DFT results

formula; space group; system; functional; remark; result
an adatom of Al on free-standing monolayer InSe; -; -; r2SCAN+rVV10+SOC; "depends on the cell's size; the same atoms are lower as another defect; such values missed their lab check"; "(0/-) charge transition level above the VBM 2.04 eV; (0/-) charge transition level below the CBM 0.01 eV; position of the 0/-1 defect transition level relative to E_vac -4.20 eV"
wurtzite gallium(III) nitride; -; Ag at the Ga position, ground-state structure at each charge state q; DD-r2SCAN; not checked against measurements; "(0/-) charge transition level above the VBM 1.54 eV; pressure coefficient of the (0/-1) transition level relative to the valence band maximum 4 meV/GPa; pressure coefficient of the (0/-1) transition level relative to the conduction band, as depth below the CBM 34 meV/GPa"
monoclinic HfO2; P21/c; Au on Hf's site, net spin 0 μB at charge -1 and 1 μB at charge -2; HISS; this method missed its lab check; "(-/2-) charge transition level above the VBM 3.94 eV; (-/2-) charge transition level below the CBM 2.64 eV"
free-standing 2H-MoTe₂ monolayer with an adsorbed Bi atom; -; -; r2SCAN+rVV10+SOC; "its spin or shape changed in this method; such values missed their lab check"; "(+/0) charge transition level above the VBM 0.07 eV; (+/0) charge transition level below the CBM 0.96 eV; position of the +1/0 defect transition level relative to E_vac -4.87 eV"
single S atom adsorbed on the Se side of free-standing 2H Janus WSSe monolayer; -; -; r2SCAN+rVV10+SOC; "the same atoms are lower as another defect; such values missed their lab check"; "(0/-) charge transition level above the VBM 1.88 eV; (0/-) charge transition level below the CBM -0.30 eV; position of the 0/-1 defect transition level relative to E_vac -3.54 eV"
4H-silicon carbide; -; Mo interstitial defect; G₀W₀@r2SCAN + r2SCAN relaxation energies; "a lower state may be missing; less sure for a partly filled d or f shell; an unsure finite-size correction; the host's gap may be too narrow; not converged with the cell's size; not checked against measurements"; (3+/2+) charge transition level above the VBM 0.50 eV
tetragonal BTO; P4mm, no. 99; As interstitial defect; hybrid DFT (HSE06); "the perfect host is probably unstable at 0 K; a lower state may be missing; the host's gap is unsure; this method missed its lab check"; "(3+/-) charge transition level above the VBM 3.00 eV; (3+/-) charge transition level below the CBM 0.37 eV"
O interstitial in low-density amorphous InGaZnO₄ (4.75 g/cm³); -; peroxide-type site, coordination in charge state 0: O_a (Ga 1.90 Å, Ga 1.95 Å), O_b (Zn 2.07 Å, In 2.33 Å); hybrid DFT (HSE06); "a learned potential made the glass; not checked against measurements, and a related check on crystals missed; one site in one model"; (0/2-) charge transition level above the VBM 1.65 eV
corundum (aluminum oxide); -; O–O defect pair (Oᵢ–Oᵢ), ground-state structure at each charge state q; DFT (r2SCAN); not checked against measurements; "(+/0) charge transition level above the VBM 0.84 eV; pressure coefficient of the (+1/0) transition level relative to the valence band maximum 31 meV/GPa; pressure coefficient of the (+1/0) transition level relative to the conduction band, as depth below the CBM 19 meV/GPa"
vacancy of Pd in free-standing monolayer PdS2 (pentagonal); -; -; r2SCAN+rVV10; such values missed their lab check; "(+/0) charge transition level above the VBM -0.31 eV; (+/0) charge transition level below the CBM 1.74 eV; position of the +1/0 defect transition level relative to E_vac -6.06 eV; (0/-) charge transition level above the VBM 0.81 eV; (0/-) charge transition level below the CBM 0.62 eV; position of the 0/-1 defect transition level relative to E_vac -4.94 eV"
monoclinic gallium(III) oxide; -; Be at the Ga position, ground-state structure at each charge state q; hybrid DFT (HSE06); not checked against measurements; "(0/-) charge transition level above the VBM 1.20 eV; pressure coefficient of the (0/-1) transition level relative to the valence band maximum -5 meV/GPa; pressure coefficient of the (0/-1) transition level relative to the conduction band, as depth below the CBM 51 meV/GPa"
zinc-blende SiGe; F-43m; Cd on Si's site, an ordered alloy, in its lowest form at each charge; DFT (r2SCAN); "the spin is unsure; not checked against measurements"; "(0/-) charge transition level above the VBM 0.17 eV; pressure coefficient of the (0/-1) transition level relative to the valence band maximum -1 meV/GPa; pressure coefficient of the (0/-1) transition level relative to the conduction band, as depth below the CBM -16 meV/GPa"